Simulation summary

crystal; space group; case; method; result
CeZrS4; #129; (2+2) SL; DFT (PBEsol); E_form -1.56 eV atom⁻¹
V5Ru; Cmmm; -; HISS; V/N 12.8 Å³ per atom